- Zr3Se4Te2, point defect V(Se)^{0} (site 1 of 2) in a sheet, 27-atom cell, from the pure elements: DFT-r2SCAN defect formation energy 3.27 eV